Relaxed structures from a DFT study of interstitial N next to interstitial N in AlN (P63mc)

They can include metastable forms, forms that only their symmetry keeps from distorting, and reference structures, such as a clean host or a free molecule. Many lattices were held, and may come from another functional. Learned potentials proposed many of the starting structures, and made any amorphous part.

A supercell with the defect (36 Al and 38 N atoms, charge -2), relaxed in r2SCAN:
74
Lattice="-7.7678 -2.6908 -4.9789 7.7678 2.6908 -4.9789 4.6607 -8.0725 4.9789" pbc="T T T"
N -1.589 -0.897 -8.061
N 1.56 -0.843 -8.055
Al 0.008 -1.745 -7.496
N -1.544 -4.483 -5.653
N 1.611 -4.525 -5.619
N -3.124 -1.767 -5.564
N -0.053 -1.721 -5.624
N 4.644 0.85 -5.569
N 4.614 -4.647 -5.546
N 2.928 -1.784 -5.543
Al 0.031 -3.568 -5.208
Al -3.091 -3.59 -5.058
Al 1.572 -6.271 -4.975
Al 3.129 -3.594 -4.978
Al -1.573 -0.896 -4.97
Al 6.207 1.745 -4.968
Al 4.634 -6.366 -4.948
Al 1.463 -0.878 -4.932
Al 4.532 -0.92 -4.898
N 6.464 -1.652 -4.726
N 0.405 -3.357 -3.409
N -1.587 -6.358 -3.164
N -3.201 -3.593 -3.169
N 1.55 -6.257 -3.072
N 4.643 -6.322 -3.05
N 7.785 -6.282 -3.064
N 3.178 -3.593 -3.073
N -1.564 -0.931 -3.072
N -4.594 -6.264 -3.047
N 6.217 -3.699 -3.011
N 4.561 -0.862 -3.01
N 1.541 -0.833 -3.041
N 7.919 -0.812 -2.993
Al 6.265 -1.768 -2.788
Al 3.081 -7.186 -2.471
Al 6.221 -7.159 -2.461
Al -0.017 -7.13 -2.494
Al -1.843 -4.652 -2.487
Al -4.719 -4.473 -2.452
Al 1.575 -4.457 -2.475
Al 4.664 -4.519 -2.462
Al 7.792 -4.497 -2.469
Al -3.104 -1.847 -2.493
Al 0.004 -1.805 -2.455
Al 3.066 -1.805 -2.477
Al 9.38 -1.793 -2.507
Al 4.634 0.909 -2.473
Al -3.104 -7.236 -2.45
N -0.344 -3.779 -2.13
N -2.299 -4.912 -0.746
N -1.524 -9.83 -0.572
N 3.09 -7.177 -0.576
N 6.205 -7.152 -0.568
N -0.012 -7.141 -0.591
N 1.73 -4.485 -0.558
N 4.693 -4.503 -0.581
N 7.806 -4.496 -0.584
N 10.85 -4.544 -0.581
N 3.106 -1.8 -0.585
N 0.07 -1.645 -0.548
Al 0.179 -3.488 -0.188
Al 6.241 -3.578 -0.073
Al 0.007 -8.935 0.016
Al 4.647 -6.276 0.013
Al 7.771 -6.278 0.013
Al 1.549 -6.245 0.009
Al 3.198 -3.571 0.039
Al 1.61 -0.84 0.025
Al -1.613 -6.366 0.079
N 1.567 -6.293 1.898
N 4.641 -6.315 1.905
N 7.763 -6.241 1.909
Al 3.099 -7.213 2.504
Al 6.221 -7.15 2.512

A supercell with the defect (36 Al and 38 N atoms, charge -2), relaxed in HSE06:
74
Lattice="-7.7678 -2.6908 -4.9789 7.7678 2.6908 -4.9789 4.6607 -8.0725 4.9789" pbc="T T T"
N -1.588 -0.897 -8.06
N 1.558 -0.842 -8.056
Al 0.008 -1.747 -7.495
N -1.541 -4.482 -5.648
N 1.61 -4.524 -5.615
N -3.124 -1.768 -5.563
N -0.053 -1.722 -5.621
N 4.643 0.85 -5.568
N 4.613 -4.648 -5.548
N 2.927 -1.785 -5.545
Al 0.033 -3.568 -5.196
Al -3.09 -3.591 -5.058
Al 1.572 -6.271 -4.975
Al 3.131 -3.593 -4.979
Al -1.574 -0.895 -4.971
Al 6.208 1.742 -4.969
Al 4.633 -6.367 -4.949
Al 1.463 -0.877 -4.933
Al 4.525 -0.917 -4.897
N 6.462 -1.653 -4.731
N 0.403 -3.36 -3.392
N -1.59 -6.36 -3.162
N -3.205 -3.594 -3.167
N 1.551 -6.258 -3.072
N 4.643 -6.321 -3.05
N 7.785 -6.282 -3.063
N 3.183 -3.592 -3.076
N -1.564 -0.931 -3.073
N -4.595 -6.265 -3.047
N 6.219 -3.698 -3.012
N 4.562 -0.862 -3.01
N 1.544 -0.83 -3.043
N 7.921 -0.81 -2.996
Al 6.269 -1.765 -2.795
Al -3.105 -7.238 -2.452
Al 3.082 -7.187 -2.471
Al 6.221 -7.158 -2.462
Al -0.018 -7.129 -2.494
Al -1.849 -4.655 -2.481
Al -4.722 -4.474 -2.453
Al 1.584 -4.458 -2.478
Al 4.665 -4.518 -2.462
Al 7.793 -4.496 -2.469
Al -3.104 -1.848 -2.493
Al 0.007 -1.798 -2.457
Al 3.066 -1.805 -2.477
Al 9.378 -1.791 -2.505
Al 4.634 0.909 -2.473
N -0.35 -3.78 -2.142
N -2.289 -4.907 -0.729
N -1.524 -9.83 -0.572
N 3.089 -7.176 -0.576
N 6.205 -7.152 -0.568
N -0.012 -7.142 -0.591
N 1.73 -4.483 -0.563
N 4.693 -4.503 -0.581
N 7.806 -4.496 -0.583
N 10.849 -4.545 -0.581
N 3.106 -1.8 -0.585
N 0.072 -1.646 -0.552
Al 0.175 -3.49 -0.194
Al 6.24 -3.577 -0.072
Al 0.007 -8.936 0.016
Al 4.647 -6.276 0.013
Al 7.77 -6.277 0.013
Al 1.547 -6.243 0.008
Al 3.197 -3.57 0.039
Al 1.61 -0.84 0.024
Al -1.615 -6.375 0.079
N 1.568 -6.291 1.898
N 4.641 -6.316 1.905
N 7.764 -6.239 1.909
Al 3.098 -7.213 2.503
Al 6.222 -7.149 2.511

A supercell with the defect (36 Al and 38 N atoms, charge -2), relaxed in PBEsol:
74
Lattice="-7.7678 -2.6908 -4.9789 7.7678 2.6908 -4.9789 4.6607 -8.0725 4.9789" pbc="T T T"
N -1.591 -0.897 -8.061
N 1.561 -0.84 -8.054
Al 0.008 -1.743 -7.501
N -1.543 -4.484 -5.669
N 1.613 -4.521 -5.619
N -3.126 -1.766 -5.563
N -0.057 -1.724 -5.626
N 4.641 0.848 -5.569
N 4.615 -4.653 -5.545
N 2.923 -1.781 -5.541
Al 0.03 -3.57 -5.207
Al -3.09 -3.59 -5.067
Al 1.575 -6.268 -4.974
Al 3.136 -3.589 -4.982
Al -1.575 -0.896 -4.969
Al 6.204 1.739 -4.969
Al 4.632 -6.375 -4.947
Al 1.455 -0.876 -4.93
Al 4.522 -0.916 -4.893
N 6.455 -1.652 -4.732
N 0.394 -3.363 -3.4
N -1.586 -6.36 -3.173
N -3.203 -3.592 -3.178
N 1.552 -6.255 -3.07
N 7.787 -6.281 -3.062
N 3.18 -3.593 -3.077
N -1.564 -0.931 -3.07
N -4.589 -6.261 -3.043
N 4.643 -6.324 -3.049
N 6.22 -3.698 -3.007
N 4.56 -0.863 -3.003
N 1.539 -0.831 -3.04
N 7.92 -0.812 -3.01
Al 6.264 -1.768 -2.785
Al 3.081 -7.188 -2.469
Al 6.223 -7.157 -2.459
Al -0.017 -7.126 -2.495
Al -1.848 -4.655 -2.49
Al 1.583 -4.458 -2.473
Al 4.663 -4.522 -2.463
Al 7.797 -4.497 -2.468
Al -3.103 -1.85 -2.493
Al 0.003 -1.799 -2.451
Al 3.06 -1.809 -2.478
Al 9.383 -1.792 -2.51
Al 4.632 0.911 -2.473
Al -3.1 -7.237 -2.449
Al -4.718 -4.471 -2.45
N -0.346 -3.78 -2.127
N -2.304 -4.916 -0.739
N -1.521 -9.827 -0.572
N 3.089 -7.177 -0.574
N 6.205 -7.152 -0.565
N -0.011 -7.14 -0.592
N 1.735 -4.483 -0.558
N 4.695 -4.504 -0.582
N 7.811 -4.496 -0.583
N 10.847 -4.548 -0.58
N 3.106 -1.802 -0.586
N 0.072 -1.641 -0.546
Al 0.181 -3.487 -0.178
Al 6.244 -3.578 -0.082
Al 0.008 -8.933 0.018
Al 4.645 -6.276 0.014
Al 7.771 -6.277 0.013
Al 1.547 -6.244 0.007
Al 3.204 -3.568 0.043
Al 1.615 -0.837 0.026
Al -1.614 -6.379 0.082
N 1.57 -6.292 1.897
N 4.641 -6.316 1.906
N 7.763 -6.237 1.909
Al 3.099 -7.213 2.505
Al 6.223 -7.146 2.512

A supercell with the defect (36 Al and 38 N atoms, charge -2), relaxed in RPBE:
74
Lattice="-7.7678 -2.6908 -4.9789 7.7678 2.6908 -4.9789 4.6607 -8.0725 4.9789" pbc="T T T"
N -1.592 -0.897 -8.061
N 1.563 -0.841 -8.053
Al 0.007 -1.741 -7.503
N -1.544 -4.484 -5.668
N 1.613 -4.524 -5.622
N -3.126 -1.764 -5.563
N -0.059 -1.721 -5.629
N 4.641 0.846 -5.569
N 4.615 -4.656 -5.542
N 2.92 -1.781 -5.537
Al 0.03 -3.569 -5.218
Al -3.091 -3.589 -5.07
Al 1.575 -6.268 -4.973
Al 3.135 -3.591 -4.981
Al -1.576 -0.896 -4.968
Al 6.202 1.739 -4.969
Al 4.633 -6.377 -4.945
Al 1.453 -0.876 -4.928
Al 4.526 -0.918 -4.892
N 6.454 -1.652 -4.731
N 0.404 -3.358 -3.415
N -1.584 -6.36 -3.175
N -3.202 -3.589 -3.181
N 1.553 -6.254 -3.07
N 7.787 -6.281 -3.062
N 3.181 -3.594 -3.076
N -1.563 -0.931 -3.07
N -4.587 -6.26 -3.042
N 4.643 -6.326 -3.047
N 6.22 -3.699 -3.004
N 4.559 -0.862 -3
N 1.538 -0.83 -3.037
N 7.919 -0.812 -3.005
Al 6.262 -1.77 -2.778
Al 3.08 -7.188 -2.469
Al 6.224 -7.157 -2.458
Al -0.016 -7.125 -2.495
Al -1.844 -4.652 -2.501
Al 1.58 -4.456 -2.473
Al 4.663 -4.523 -2.463
Al 7.798 -4.497 -2.468
Al -3.103 -1.849 -2.494
Al 0.003 -1.802 -2.45
Al 3.059 -1.809 -2.479
Al 9.385 -1.794 -2.512
Al 4.631 0.912 -2.472
Al -3.098 -7.235 -2.446
Al -4.715 -4.47 -2.447
N -0.343 -3.779 -2.128
N -2.313 -4.921 -0.754
N -1.521 -9.828 -0.571
N 3.088 -7.178 -0.573
N 6.204 -7.151 -0.564
N -0.012 -7.138 -0.592
N 1.734 -4.484 -0.554
N 4.695 -4.504 -0.582
N 7.812 -4.497 -0.582
N 10.847 -4.549 -0.579
N 3.105 -1.803 -0.586
N 0.071 -1.642 -0.542
Al 0.183 -3.486 -0.171
Al 6.244 -3.579 -0.084
Al 0.007 -8.931 0.018
Al 4.645 -6.276 0.014
Al 7.771 -6.278 0.014
Al 1.547 -6.245 0.008
Al 3.205 -3.568 0.043
Al 1.616 -0.838 0.026
Al -1.614 -6.374 0.083
N 1.57 -6.293 1.897
N 4.64 -6.314 1.907
N 7.763 -6.236 1.91
Al 3.1 -7.213 2.505
Al 6.222 -7.145 2.513
